Computed values

Calculations on the Zn3Sr (100) surface [Pmmn] (6.4 Å film) with DFT-HSE06 yield a DOS within ~0.2 eV of E_F of 0.438 states/eV per atom.

With DFT-r2SCAN, we obtain for the AuY2Si2 (100) surface [P4/mbm] (6.8 Å film) (remark: doubtful) a DOS within ~0.2 eV of E_F of 0.487 states/eV per atom.

With DFT-PBEsol, we obtain for a (11-20) thin film of Ni3GeSi (about 8 Å thick (on the ordered crystal's own axes), with V for the outermost Ge) a DOS within ~0.2 eV of E_F of 0.820 states/eV per atom, a spin polarization ratio near the Fermi energy of 24.31 % and a maximum site-projected spin moment of 1.126 μ_B.

Calculations on SnV7 [I4/mmm] with DFT-HSE06 yield a DOS within ~0.2 eV of E_F of 0.828 states/eV per atom.